First-principles data

Compound	System	Theory	Distance between Ba and its nearest neighbor Si in the 0 charge state [Å]	Displacement of Ba from the lattice site in charge state 0 [Å]	Distance between Ba and its nearest neighbor Si in the -1 charge state [Å]	Displacement of Ba from the lattice site in charge state -1 [Å]	Distance between Ba and its nearest neighbor Si in the -2 charge state [Å]	Displacement of Ba from the lattice site in charge state -2 [Å]
4H-silicon carbide	carbon-site barium, on the 2b site with 4 Si neighbours at a mean 1.88 Å	r2SCAN	2.77	0.07	2.75	0.07	2.79	0.05